DFT results

monoclinic CSi2 (C2/m)
functional: r2SCAN
average nearest-neighbor distance at the 4-coordinate C site: 1.856 Å